PBE0-D3(BJ)//ωB97X-D3(BJ) run on gas-phase dissociation Co(MeCp)(CO)2 → Co(CO)2 + MeCp (remark: not checked against measurements) finished: bond dissociation energy at 0 K = 3.34 eV
B2GP-PLYP-D3(BJ)//ωB97X-D3(BJ) run on the gas-phase dissociation InHBr → InH + Br (remark: not checked against measurements) finished: bond dissociation energy at 0 K = 2.20 eV
r²SCAN-D4//ωB97X-D3(BJ) run on vapor-phase elimination of atomic I from BBrI to give BBr (remark: not checked against measurements) finished: bond dissociation energy at 0 K = 2.40 eV
r²SCAN-D4//ωB97X-D3(BJ) run on the gas-phase dissociation SiCl3(NH2) → SiCl2(NH2) + Cl (remark: not checked against measurements) finished: bond dissociation energy at 0 K = 4.61 eV
B2GP-PLYP-D3(BJ)//ωB97X-D3(BJ) run on the gas-phase dissociation W(C2Me2)(CO)4 → W(C2Me2)(CO)3 + CO, C2Me2: 2-butyne (remark: not checked against measurements) finished: bond dissociation energy at 0 K = 1.99 eV
B2GP-PLYP-D3(BJ)//ωB97X-D3(BJ) run on gas-phase dissociation InMe3(NHMe2) → InMe2(NHMe2) + CH3 (remark: not checked against measurements) finished: bond dissociation energy at 0 K = 2.80 eV
ωB97M-V//ωB97X-D3(BJ) run on vapor-phase elimination of atomic Cl from MnCl(CO)3 to give Mn(CO)3 (remark: not checked against measurements) finished: bond dissociation energy at 0 K = 4.20 eV
r²SCAN-D4//ωB97X-D3(BJ) run on gas-phase dissociation SiMe(CF3) → SiMe + CF3 (remark: not checked against measurements) finished: bond dissociation energy at 0 K = 2.88 eV
CCSD(T)//ωB97X-D3(BJ) run on gas-phase dissociation Si(nBu)Cl2 → SiCl2 + nBu (remark: not checked against measurements) finished: bond dissociation energy at 0 K = 1.91 eV
B2GP-PLYP-D3(BJ)//ωB97X-D3(BJ) run on gas-phase dissociation Ir(allyl)(CO) → Ir(CO) + allyl (remark: not checked against measurements) finished: bond dissociation energy at 0 K = 3.14 eV
PBE0-D3(BJ)//ωB97X-D3(BJ) run on the gas-phase dissociation TeO2 → TeO + O (remark: not checked against measurements) finished: bond dissociation energy at 0 K = 3.51 eV
ωB97M-V//ωB97X-D3(BJ) run on vapor-phase elimination of atomic O from CoOI to give CoI (remark: not checked against measurements; unsure, as CCSD(T) disagrees) finished: bond dissociation energy at 0 K = 3.76 eV
PBE0-D3(BJ)//ωB97X-D3(BJ) run on gas-phase dissociation ZrCpCl → ZrCl + Cp (remark: not checked against measurements; a ground state's spin is unsure) finished: bond dissociation energy at 0 K = 4.91 eV
PBE0-D3(BJ)//ωB97X-D3(BJ) run on vapor-phase elimination of atomic H from RuH2Cl2 to give RuHCl2 (remark: not checked against measurements) finished: bond dissociation energy at 0 K = 2.35 eV
PBE0-D3(BJ)//ωB97X-D3(BJ) run on reaction Fe(O2CH)2(g) → Fe(O2CH)(g) + O2CH(g) (remark: not checked against measurements; a ground state's spin is unsure) finished: bond dissociation energy at 0 K = 4.76 eV
B2GP-PLYP-D3(BJ)//ωB97X-D3(BJ) run on the gas-phase dissociation BH2(SiH3) → BH(SiH3) + H (remark: not checked against measurements) finished: bond dissociation energy at 0 K = 4.23 eV